First-principles data

RhPd3Au5 (space group Imm2) by MS-PBEl (remark: doubtful: it includes the strain energy of another functional's geometry) => ΔE_mix vs. I4/mmm RhPd8 and I4/mmm RhAu8 -52.17 meV/atom